Computed values

Ti6GaBSb in P-6, at 12 GPa by PBE → density of states within about 0.2 eV of the Fermi energy 0.627 states/eV per atom
rhombohedral Hg$_{2}$NBr in No. 160, pressure: 8 GPa by PBE+D3(BJ) → cell volume per atom 21 Å^3/atom
GeSiO4 in C2221 by PBE → electron band mass 0.52 mₑ
MgAl3 in Cmmm, -1.5% biaxial strain in the (001) plane by PBE → density of states within about 0.2 eV of the Fermi energy 0.385 states/eV per atom, average in-plane normal stress (+ tensile, − compressive) -1.994 GPa